Computed values

AM05 gives a nanosheet of AsSbSTe₂ (+3% biaxial strain in its plane) an electron effective mass of 0.09 mₑ.
GLLB-SC gives monoclinic Cd₄HgZnS₆ (Cm) (at 4 GPa) an electron effective mass of 0.16 mₑ.
DFT (LDA) predicts that M'-YTaO4 (P2/c) (remark: doubtful: the result may have an error that comes from the set-up or the analysis) has an electron effective mass of 1.71 mₑ.
DFT-PBE gives YAl7N8 (P3m1) (remark: doubtful) an electron effective mass of 0.45 mₑ.
DFT-PBE gives orthorhombic ordered Ge₀.₂₅Si₀.₇₅O₂ (Cmmm) an electron effective mass of 0.40 mₑ.
DFT-PBE gives monoclinic Bi₃V₃N₈ (Pm) an electron effective mass of 0.85 mₑ.
revPBE+D3 predicts that wurtzite AlN (P63mc) has an electron effective mass of 0.31 mₑ.
MS2 gives monoclinic TiSiN₂O (Cc) (at 4 GPa) (remark: doubtful) an electron effective mass of 3.45 mₑ.